DFT results

Mn2As2O7 (C2/m) by a learned potential, on slabs that it relaxed and DFT didn't -> area-weighted surface energy of the Wulff shape (MLIP-relaxed slabs, no DFT relaxation) 0.74 J m-2, Wulff area fraction of the main facet family from slabs relaxed with a machine-learning potential but not with DFT 57 %, equilibrium crystal shape (ECS) flatness (slabs relaxed by ML potential, not DFT) 1.19, equilibrium crystal shape (ECS) elongation from MLFF-relaxed slabs without DFT relaxation 1.266, ECS sphericity from MLFF-relaxed slabs without DFT relaxation 0.87
(103)-oriented CdZnGe2As4 surface (I-4) by r2SCAN+rVV10 -> specific surface energy 0.82 J m-2